First-principles data

r2SCAN0 gives monoclinic SnGeTe3 in P2_1/c a computed minimum vertical band gap of 1.536 eV.